DFT results

According to MS-B86bl, In4Ga2Se5S (P3m1) (at 6 GPa) has a mean electron mass of 0.12 m_e.
At the LDA level, Ti8Co3Ag (P4/mmm) shows a calculated band gap of 0.00 eV.
According to r²SCAN, Ba4Au2AsP (P2/m) has an energy of formation of -1.08 eV/atom.
According to r²SCAN, TlSe-type InGaSe2 (I4/mcm) (+2.4% uniaxial strain along [110], other dimensions held) has a mean distance to the nearest neighbour of 2.617 Å, a shortest distance from In to its first shell of neighbours of 3.164 Å and a longest distance from In to its first shell of neighbours of 3.492 Å.
At the HSE06 level, FeCoPd4Ni10 (C2/m) (+0.5% uniaxial strain along [010]) shows a calculated band gap of 0.00 eV.
At the r²SCAN level, CrRh2Ni9 (P4/mmm) shows a net moment of 0.95 μB/atom.
According to PBEsol, LaNiO2 (P4/mmm) (+2.4% uniaxial strain along [001], other dimensions held) (remark: doubtful) has an energy relative to the unstrained cell of 5.625 meV/atom and a uniaxial stress, positive in tension of 5.862 GPa.
According to rev-vdW-DF2, Mo4Se3Te5 (Cm) has a volume of 23.7 Å³/atom.